First-principles data

formula & symmetry & system & functional & average outward breathing displacement of the defect's nearest neighbours [Å] & maximum host-atom displacement [Å] \\
\hline
trigonal HfPt$_{4}$Se$_{10}$ & P$\bar{3}$m1 & V$_{Se}^{0}$ (site 2 of 5), 45-atom simulation cell & r2SCAN+D3(BJ) & -0.007 & 0.133 \\
Y4Se5Te & C2/m & neutral Te-on-Se antisite (site 2 of 3), 30-atom cell & DFT-r2SCAN & 0.066 & 0.083 \\
tetragonal neptunium diarsenide & P4/nmm & V$_{As}^{0}$ (8-fold site), 24-atom simulation cell & DFT-PBEsol & -0.008 & 0.056 \\
tetragonal MgCrPd$_{6}$ & P4/mmm & V$_{Mg}^{0}$, 32-atom simulation cell & DFT-r2SCAN & -0.030 & 0.042 \\
orthorhombic Pd$_{13}$In$_{3}$ & Amm2 & V$_{Pd}^{0}$ (site 4 of 7), 32-atom simulation cell & DFT-r2SCAN & -0.029 & 0.153 \\
Zr6TiBi2 & P31m & neutral Zr-on-Bi antisite, 27-atom cell & DFT-r2SCAN & -0.049 & 0.196 \\
orthorhombic CsUZrTe$_{5}$ & Pmma & V$_{Cs}^{0}$, 32-atom simulation cell & DFT-PBEsol & -0.020 & 0.067 \\
cubic TiMnCoGe & F$\bar{4}$3m & Co$_{Ge}^{0}$, 32-atom simulation cell & DFT-r2SCAN & -0.027 & 0.061 \\